Computed values

formula & symmetry & system & functional & result & experimental value \\
\hline
trigonal ordered In₀.₅Ga₀.₅Sb(11-20) slab & #156 & 4.5 Å film & PBE & calculated minimum direct energy gap 1.276 eV & bulk In0.5Ga0.5Sb (alloy, F-43m): band gap 0.34 eV \\
HfSnS4 & Imma & (110) surface, 5.1 Å film & PBEsol & electron affinity χ 4.89 eV & - \\